{"compound": "Li14MnCuO9", "space_group": "P3", "method": "HSE06", "remark": "doubtful: it includes the strain energy of another functional's geometry", "energy of mixing from Li14Mn2O9 and Li14Cu2O9 in the P-3 structure [meV/atom]": 13.85}